DFT results

formula	symmetry	theory	result
PdScGd	P6̄2m, No. 189	r2SCAN	ρ 7.30 g cm⁻³; energy relative to competing phases 35 meV per atom; cohesive energy per atom 4.64 eV atom⁻¹; total DOS at the Fermi energy 0.82 per eV per atom
Zr₁₂P₁₃Se₁₁	Pmm2, No. 25	r2SCAN+rVV10	total magnetic moment per atom 0.00 μB per atom
PbNa₂F₆	Immm, No. 71	r2SCAN+rVV10	largest principal effective mass of holes 9.52 m_0; energy separation to the next band at the valence band maximum 0.18 eV; minimum CB to CB+1 separation ΔE_min around the CBM 5.00 eV; minimum splitting between the top two valence bands near the VBM 0.07 eV
CuNiAc₂	Fm3̄m, No. 225	r2SCAN	ρ 9.20 g cm⁻³; energy relative to competing phases 128 meV per atom; cohesive energy per atom 3.95 eV atom⁻¹; total DOS at the Fermi energy 0.83 per eV per atom
MoSi2-type CuHf₂	I4/mmm, No. 139	r2SCAN	formation energy -0.15 eV atom⁻¹
Rh/Ir(111) at 110 °C with an interlayer of Re and +1.5% strain on the slab	-	VASP (RPBE)	min. ΔEex with the 2nd layer 0.92 eV; νM–CO (atop) 432 cm^-1; atop CO C-O stretch 2013 cm^-1
HfSi₂ (111) surface	Cmmm, No. 65	r2SCAN	surface energy per unit area 1.51 J/m^2
Ga₄Pd	Im3̄m, No. 229	r2SCAN	cell volume per atom 19.4 Å³ per atom